Computed values

Within r2SCAN+rVV10, the (111) monoclinic intermetallic Mn2HgSn surface [C2/m, No. 12] is found to have a work function of 4.21 eV.
orthorhombic Co2Hf2NbN5 (cobalt hafnium niobium nitride) [Cmc2_1, No. 36] was studied in r2SCAN meta-GGA, where its net moment equals 0.00 μB per atom.
rhombohedral Lu2Zn2O5 (lutetium zinc oxide) [R-3m, No. 166] was studied in r2SCAN meta-GGA, where its net moment equals 0.00 μB per atom.
Within r2SCAN+rVV10, rhombohedral BrClGd [R3m, No. 160] is found to have a gain of a spin spiral over the lowest collinear order of 0.0 meV per magnetic atom, a twist of the spin spiral of 0 ° per nm and an angle from collinear of the spiral's nearest spins that turn of 0.00 °.